Simulation summary

When S_O in FrBe2BO3F2 (space group R32) (substitution level 1/12) is calculated with hybrid DFT (HSE06), the computed largest energy gap near the Fermi level is 5.666 eV and the computed E_gap (HOMO-LUMO) is 5.666 eV.
We ran DFT (PBEsol) on Hf_Mo^0 in HfMoGe (space group P31m) (27 atoms/cell) and found that its DOS within ~0.4 eV of EF is 0.784 states/eV per atom.
When Ag_Ni (site 1 of 3) in CrNi7 (space group P-6m2) (substitution level 1/21) is calculated with SCAN+rVV10, the DOS within ~0.4 eV of EF is 1.151 states/eV per atom, the spin polarization near EF is -25.05 % and the highest spin magnetic moment among all atomic sites is 2.746 Bohr magnetons.
We ran hybrid DFT (HSE06) on the (001) face of Ge2Si3 (space group C2/c) (15.5 Å slab, dangling bonds saturated with H) and found that its computed smallest direct gap is 1.880 eV.